Calculated properties

| Formula | Functional | dTS(C-H), breaking bond [Å] | ν‡ (magnitude of the imaginary frequency, fixed slab) [cm⁻¹] | net Bader charge of the adsorbate at the transition state [e] | E_ZPE(TS) − E_ZPE(IS) [eV] |
|---|---|---|---|---|---|
| reaction cyclo[CH2CHCHCHCHCH]* → C6H6* + H* on Si-terminated C49-TiSi2(021) (axes a < c < b) | rev-vdW-DF2 | 1.27 | 235 | 0.04 | -0.12 |